Te in P2₁
functional: RPA@r²SCAN
remark: doubtful: it includes the strain energy of another functional's geometry
energy relative to the P41 phase: 21.50 meV atom⁻¹